Calculations on interstitial C in CaPd7 [P63/mmc] with r²SCAN yield a single-atom carbon binding energy in the host of -0.07 eV and a ΔV_rel(C_i) of 8.2 Å3.
With r²SCAN, we obtain for C_i in hexagonal KPt5 [P6/mmm] a single-atom carbon binding energy in the host of -0.77 eV, a ΔV_rel(C_i) of 21.5 Å3 and a change in total magnetic moment of the cell on adding one C atom of 0.00 μ_B.
Calculations on C_i in tetragonal CaScPd6 [P4/mmm] with r²SCAN yield a single-atom carbon binding energy in the host of 0.07 eV, a ΔV_rel(C_i) of 5.4 Å3 and a change in total magnetic moment of the cell on adding one C atom of 0.00 μ_B.
With r²SCAN, we obtain for interstitial C in Ni18Ge7Si2 [P-6m2] a single-atom carbon binding energy in the host of -2.89 eV, a ΔV_rel(C_i) of 7.0 Å3 and a change in total magnetic moment of the cell on adding one C atom of 0.00 μ_B.
Calculations on C_i in monoclinic Ni2GeSi [P2_1/m] with r²SCAN yield a single-atom carbon binding energy in the host of -3.18 eV, a ΔV_rel(C_i) of 10.7 Å3 and a change in total magnetic moment of the cell on adding one C atom of 0.00 μ_B.
With r²SCAN, we obtain for C_i in cubic Zr6Pd16Si7 [Fm-3m] a single-atom carbon binding energy in the host of 1.66 eV, a ΔV_rel(C_i) of -0.7 Å3 and a change in total magnetic moment of the cell on adding one C atom of 0.00 μ_B.
With r²SCAN, we obtain for C_i in tetragonal YNi4As2 [P4_2/mnm] a single-atom carbon binding energy in the host of -2.11 eV, a ΔV_rel(C_i) of 10.4 Å3 and a change in total magnetic moment of the cell on adding one C atom of 0.00 μ_B.